DFT results

Crystal & Symmetry & Case & Method & Result \\
\hline
kermesite (Sb2OS2) & P-1 & (10-1) surface, ending in S over S and 2 Sb & r2SCAN+rVV10 & outward displacement of the outermost S atoms relative to the slab centre 0.00 angstrom \\
PdRb$_{2}$I$_{6}$ & Fm-3m, No. 225 & (100) facet, top layer half a plane of Rb, then I & r2SCAN+rVV10 & outward displacement of the outermost Rb atoms relative to the slab centre -0.51 angstrom \\
SrLaZn$_{2}$Si$_{2}$ & P$\bar{3}$m1 & (0001) face, terminated by half a plane of Sr over ZnSi & r²SCAN & outward displacement of the outermost Sr atoms relative to the slab centre -0.29 angstrom \\
MnGa3 & P42/mnm & (111) surface, ending in half a plane of Ga over Ga & r²SCAN & outward displacement of the outermost Ga atoms relative to the slab centre -0.08 angstrom \\
AgIn$_{2}$AsSe$_{2}$ & I$\bar{4}$m2 & (001) face, terminated by half a plane of Ag over Se & r2SCAN+rVV10 & outward displacement of the outermost Ag atoms relative to the slab centre -1.34 angstrom \\
BaDyCuTe3 & Cmcm & (011) surface, ending in Cu over Te & r2SCAN+rVV10 & outward displacement of the outermost Cu atoms relative to the slab centre -0.62 angstrom \\
LiBeP & P4/nmm & (100) face, terminated by LiBeP over LiBeP & r²SCAN & outward displacement of the outermost Li atoms relative to the slab centre -0.13 angstrom; outward displacement of the outermost Be atoms relative to the slab centre -0.25 angstrom; outward displacement of the outermost P atoms relative to the slab centre 0.03 angstrom \\
SrGe2O5 & C2/c & (100) surface, ending in O over O and SrGe2O & r²SCAN & outward displacement of the outermost O atoms relative to the slab centre -0.16 angstrom \\
NiNb$_{3}$Se$_{6}$ & P6$_{3}$22 & (0001) face, terminated by half a plane of Ni over 3 Se & r²SCAN & outward displacement of the outermost Ni atoms relative to the slab centre -0.54 angstrom \\
Zr3ZnIn2 & P4/mmm & (103) surface, ending in Zr over ZrZnIn2 & r²SCAN & outward displacement of the outermost Zr atoms relative to the slab centre -0.12 angstrom \\
UV$_{3}$O$_{10}$ & P$\bar{1}$ & (001) face, terminated by O over O & r2SCAN+U & outward displacement of the outermost O atoms relative to the slab centre 0.06 angstrom \\
antiperovskite Sr$_{3}$BiN & - & (100) face, terminated by half a plane of Sr$_{2}$N over SrBi & r2SCAN+rVV10 & outward displacement of the outermost N atoms relative to the slab centre -0.16 angstrom \\
PbSnTe$_{2}$ & P4/mmm & (100) face, terminated by half a plane of SnTe over PbTe & r2SCAN+rVV10 & outward displacement of the outermost Sn atoms relative to the slab centre -0.38 angstrom; outward displacement of the outermost Te atoms relative to the slab centre 0.03 angstrom \\
Ca$_{2}$PdAl$_{3}$ & P6$_{3}$/mmc & (0001) face, terminated by half a plane of Pd over Ca & r²SCAN & outward displacement of the outermost Pd atoms relative to the slab centre -0.44 angstrom \\
BaPd$_{5}$ & P6/mmm & (10$\bar{1}$0) face, terminated by half a plane of BaPd over Pd & r²SCAN & outward displacement of the outermost Ba atoms relative to the slab centre -0.32 angstrom; outward displacement of the outermost Pd atoms relative to the slab centre -0.18 angstrom \\
Ca5Si2O8(CO3) & P21/c & (10-1) surface, ending in 2 Ca over CaO2 & r²SCAN & outward displacement of the outermost Ca atoms relative to the slab centre -0.17 angstrom \\
orthorhombic LaInO3 & Pnma & (110) surface, ending in O (out of LaO) over half a plane of O, La (out of LaO) and O & r²SCAN & outward displacement of the outermost O atoms relative to the slab centre -0.14 angstrom \\
NaZn(SO$_{4}$)F & C2/c & (100) face, terminated by O over O and NaZnSF & r²SCAN & outward displacement of the outermost O atoms relative to the slab centre 0.02 angstrom \\
AgVP2O7 & P21/c & (10-1) surface, ending in O (out of PO) over O, P (out of PO), O, O, P, 3 O, AgV, AgV, 3 O, P, O, O and PO & r2SCAN+U & outward displacement of the outermost O atoms relative to the slab centre -0.13 angstrom \\
Zr3TaC4 & Pm-3m & (110) surface, ending in half a plane of Zr2C2 over ZrTaC2 & r²SCAN & outward displacement of the outermost Zr atoms relative to the slab centre -0.18 angstrom; outward displacement of the outermost C atoms relative to the slab centre -0.23 angstrom \\
Tl6TeO6 & R-3 & (10-11) surface, ending in Tl over TlO & r²SCAN & outward displacement of the outermost Tl atoms relative to the slab centre -0.10 angstrom \\
Ca2Fe2Ge2C & C2/m & (001) surface, ending in CaGe over Fe & r²SCAN & outward displacement of the outermost Ge atoms relative to the slab centre -0.06 angstrom; outward displacement of the outermost Ca atoms relative to the slab centre -0.03 angstrom \\
rock-salt LaN & Fm-3m & (311) surface, ending in half a plane of La over N & r²SCAN & outward displacement of the outermost La atoms relative to the slab centre -0.10 angstrom \\
LuCuSi & P63/mmc & (0001) surface, ending in half a plane of Lu over CuSi & r²SCAN & outward displacement of the outermost Lu atoms relative to the slab centre -0.31 angstrom \\